[PET-OMat-S (machine-learned potential)] Ir₂HfLa (#123): lowest Γ-point phonon frequency excluding acoustic modes (imaginary reported as negative) = 65.52 cm⁻¹